At the r²SCAN+rVV10 level, BaSr₂As₆ (Cmmm, #65) shows a N(EF) of 0.30 per eV per atom. According to r²SCAN+rVV10, CuTa₂S₄ (P3m1, #156) has an absorption cross section per unit volume of a small sphere in water from 400 to 700 nm of 5.9 μm²/μm³ and an absorption cross section per unit volume of a small sphere in water from 700 to 1350 nm of 2.8 μm²/μm³. At the DFT-r2SCAN level, Pb₂MgUO₆ (P2₁/c, #14) shows an effective hole mass along a direction tilted 3° from the normal to the a–b plane of 1.1 m0 and a hole mass mh (⊥ to that direction) of 0.67 m0. At the DFT-HSE06 level, HfWO₄ (Cmmm, #65) shows a calculated band gap of 0.95 eV. At the r²SCAN+U level, MgIn6WO12 (P-1) shows a stiffness coefficient c45 of -8.0 GPa, a stiffness coefficient c46 of -12.1 GPa and a stiffness coefficient c56 of -6.8 GPa. According to r²SCAN+U, Gd₃FeO₆ (Cmc2₁, #36) has an electron effective mass m* of 11.00 m0. At the r²SCAN+U level, Na2FeO4 (Cmcm) shows a first-order pressure coefficient of the electronic gap of -0.5 meV/GPa, a calculated hydrostatic deformation potential of the gap (dE_g/dlnV) of 0.02 eV, a calculated direct band gap deformation potential ∂Eg,dir/∂ln V of -0.12 eV, a relative change in magnetic moment per unit volumetric strain, (dM/M)/(dV/V) of 0.11 and a bulk modulus −V(∂P/∂V) of 44.0 GPa. At the DFT-r2SCAN level, Gd₄Zn₅Ge₆ (Cmc2₁, #36) shows a closest Zn–Ge contact distance of 2.49 Å, a Ge–Ge nearest-neighbor distance of 2.50 Å and a closest Gd–Ge contact distance of 2.91 Å. At the DFT-r2SCAN level, SrIrIn3 (P21/m) shows an imaginary part of the interband dielectric function at 3 eV of 9.7 and an imaginary part of the interband dielectric function at 5 eV of 6.4. At the DFT-r2SCAN level, K₄U₅O₁₅(TeO₃)₂ (P-1, #2) shows a formation energy relative to the convex hull of 0.0 meV per atom, an atomisation energy per atom of 5.71 eV atom⁻¹, a crystallographic density Dx of 5.87 g cm⁻³ and a spin-orbit-corrected formation energy per atom of -2.764 eV atom⁻¹. At the r²SCAN+U level, NaPbVF6 (P-31c) shows a mean Bader basin volume V_Bader of Na of 7.9 Å^3, a mean Bader basin volume V_Bader of Pb of 22.6 Å^3, a mean Bader basin volume V_Bader of V of 7.7 Å^3 and a mean Bader basin volume V_Bader of F of 16.2 Å^3. At the DFT-r2SCAN level, MgPt₂B (P6₂22, #180) shows a Pt 5d projected DOS at the Fermi level (states/eV per Pt atom) of 0.28 and a B 2p projected DOS at the Fermi level (states/eV per B atom) of 0.45.